{"formula": "gaseous ZnEt(OSiMe3)", "case": "name: ethyl(trimethylsiloxo)zinc", "xc": "ωB97M-V//ωB97X-D3(BJ)", "change in the cation's energy on relaxing from the neutral's geometry [eV]": -0.77}
{"formula": "Cu", "sg": "Fm3̄m, #225", "case": "substitutional aluminum (Al_{Cu})", "xc": "DFT-r2SCAN", "remark": "the same calculation in PBEsol missed its lab check", "isotropic principal value of the elastic dipole (positive if it expands the crystal) [eV]": 2.7}